Simulation summary

tetragonal BaLaZn2 (P4/mmm) / DFT (r2SCAN) / unscreened Drude ħω_p: 4.07 eV / unscreened plasma energy (minimum over polarisation directions): 3.28 eV / energy of the lowest-lying plasmon: 9.40 eV / −ε′/ε″ (633 nm): 0.29 / solar absorptance of an opaque sample: 38 % / visible transmittance T_vis at a film thickness of 10 nm: 27 %
monoclinic In4GaBi3 (C2/m) / r2SCAN+rVV10 / unscreened Drude ħω_p: 6.61 eV / unscreened plasma energy (minimum over polarisation directions): 5.22 eV / energy of the lowest-lying plasmon: 12.25 eV / −ε′/ε″ (633 nm): 1.3 / solar absorptance of an opaque sample: 17 % / visible transmittance T_vis at a film thickness of 10 nm: 14 %
orthorhombic Ti2CuB2 (Cmmm) / DFT (r2SCAN) / unscreened Drude ħω_p: 3.93 eV / unscreened plasma energy (minimum over polarisation directions): 3.22 eV / energy of the lowest-lying plasmon: 7.82 eV / solar absorptance of an opaque sample: 48 % / visible transmittance T_vis at a film thickness of 10 nm: 26 % / spectral width of the indefinite-permittivity range: 0.00 eV
Mg8Zr (I4/mmm) / DFT (r2SCAN) / unscreened Drude ħω_p: 3.78 eV / unscreened plasma energy (minimum over polarisation directions): 3.14 eV / energy of the lowest-lying plasmon: 11.85 eV / −ε′/ε″ (633 nm): 0.54 / solar absorptance of an opaque sample: 27 % / visible transmittance T_vis at a film thickness of 10 nm: 14 %
orthorhombic HfNiCu (Cmcm) / DFT (r2SCAN) / unscreened Drude ħω_p: 4.79 eV / unscreened plasma energy (minimum over polarisation directions): 4.12 eV / energy of the lowest-lying plasmon: 15.32 eV / −ε′/ε″ (633 nm): 0.09 / solar absorptance of an opaque sample: 39 % / visible transmittance T_vis at a film thickness of 10 nm: 25 %
tetragonal Ta2FeCo9 (P4/mmm) / DFT (r2SCAN) / unscreened Drude ħω_p: 3.41 eV / unscreened plasma energy (minimum over polarisation directions): 2.77 eV / energy of the lowest-lying plasmon: 16.47 eV / solar absorptance of an opaque sample: 38 % / visible transmittance T_vis at a film thickness of 10 nm: 12 % / spectral width of the indefinite-permittivity range: 0.00 eV
orthorhombic IrCu4Zn3 (Immm) / DFT (r2SCAN) / unscreened Drude ħω_p: 5.73 eV / unscreened plasma energy (minimum over polarisation directions): 5.24 eV / energy of the lowest-lying plasmon: 14.39 eV / −ε′/ε″ (633 nm): 0.41 / solar absorptance of an opaque sample: 33 % / visible transmittance T_vis at a film thickness of 10 nm: 26 %
tetragonal Ca2Cu4GaSn3 (P-4m2) / DFT (r2SCAN) / unscreened Drude ħω_p: 5.92 eV / unscreened plasma energy (minimum over polarisation directions): 5.61 eV / energy of the lowest-lying plasmon: 12.95 eV / −ε′/ε″ (633 nm): 0.92 / solar absorptance of an opaque sample: 34 % / visible transmittance T_vis at a film thickness of 10 nm: 42 %
orthorhombic LaPdZn2 (Cmcm) / DFT (r2SCAN) / unscreened Drude ħω_p: 4.09 eV / unscreened plasma energy (minimum over polarisation directions): 3.13 eV / energy of the lowest-lying plasmon: 12.04 eV / −ε′/ε″ (633 nm): 0.03 / solar absorptance of an opaque sample: 40 % / visible transmittance T_vis at a film thickness of 10 nm: 22 %
orthorhombic Tb3Tl5 (Cmcm) / DFT (r2SCAN) / unscreened Drude ħω_p: 3.20 eV / unscreened plasma energy (minimum over polarisation directions): 3.03 eV / energy of the lowest-lying plasmon: 11.28 eV / −ε′/ε″ (633 nm): 0.25 / solar absorptance of an opaque sample: 38 % / visible transmittance T_vis at a film thickness of 10 nm: 22 %
trigonal Nb3Ru3Ge2Si (P31m) / DFT (r2SCAN) / unscreened Drude ħω_p: 2.76 eV / unscreened plasma energy (minimum over polarisation directions): 1.93 eV / energy of the lowest-lying plasmon: 21.34 eV / solar absorptance of an opaque sample: 42 % / visible transmittance T_vis at a film thickness of 10 nm: 13 % / spectral width of the indefinite-permittivity range: 0.00 eV
tetragonal SrMgNi8Sn4 (I422) / DFT (r2SCAN) / unscreened Drude ħω_p: 3.24 eV / unscreened plasma energy (minimum over polarisation directions): 2.82 eV / energy of the lowest-lying plasmon: 14.08 eV / −ε′/ε″ (633 nm): 0.17 / solar absorptance of an opaque sample: 44 % / visible transmittance T_vis at a film thickness of 10 nm: 39 %